First-principles data

Calculations on Mg$_{10}$LaSr [Pmmm, #47] with r²SCAN yield a resistivity times mean free path along worst axis of 32.6 ×10⁻¹⁶ Ω m².

With r²SCAN, we obtain for CuNi$_2$Fe$_2$ [C2/m, #12] a resistivity times mean free path along worst axis of 9.44 ×10⁻¹⁶ Ω m² and a spin polarisation of current of 71 %.

Calculations on ZrHf$_4$Sc$_3$N$_8$ [R$\bar{3}$m, #166] with r²SCAN yield a resistivity times mean free path along worst axis of 10.8 ×10⁻¹⁶ Ω m².

Calculations on Ir$_6$NbTa [P4/mmm, #123] with r²SCAN yield a resistivity times mean free path along worst axis of 14.4 ×10⁻¹⁶ Ω m².